DFT results

## Mg2GeO4 in I-42d, No. 122, (001)-plane biaxial strain: -1.5%
hybrid DFT (HSE06) results
computed electronic band gap: 5.2 eV
observed: Mg2GeO4 (spinel, Fd-3m): optical gap 5.1 eV (film, spectroscopic ellipsometry)

## TlSe-type InGaSe2 in I4/mcm, +1.6% uniaxial strain along [110]
DFT (LDA) results
computed electronic band gap: 0.0 eV

## Na2InAlS4 in I-4, No. 82, at the lattice parameters of Na2InAlSe4
DD-PBE0 results
computed electronic band gap: 3.9 eV

## Mg3MoN4 in Pmn21
DFT (r2SCAN) results
computed electronic band gap: 3.5 eV

## Sc6As4TeS in C2/m, No. 12, ε_[001] = +2%, uniaxial
PET-MAD-S 1.6 (machine-learned potential) results
elastic strain energy: 3.230 meV atom⁻¹
uniaxial stress (tension positive): 2.464 GPa

## Ti5Mo3 in P4/mmm, No. 123, ε_[001] = -1.5%, uniaxial
hybrid DFT (HSE06) results
average volume per atom: 16 Å^3/atom

## CoCu3 in Cmmm, No. 65
EAM (force field) results
average volume per atom: 12 Å^3/atom

## TaNb5Mo6 in Immm, No. 71
SevenNet-0 (machine-learned potential) results
remark: without LO-TO splitting
top zone-centre optical mode: 211 cm⁻¹